Within HSE06, an O vacancy near the interface of SiO2 on 4H-SiC, polar (0001)/(000-1) faces (5.0 Å inside the amorphous SiO2 layer from interface 1, which it forms with the Si face ((0001)) of 4H-SiC, at a site with 2 bonds to Si) (remark: one site in one model; shallow levels aren't counted) is found to have a thermodynamically stable charge state over the entire 4H-SiC band gap of 0.00 e.